The (010) surface of ordered Hf0.5Ti0.5Si2 (space group Amm2) (slab thickness = 5.4 Å) was studied in DFT-PBE (remark: doubtful), where its DOS within ~0.2 eV of E_F equals 0.831 states/eV per atom.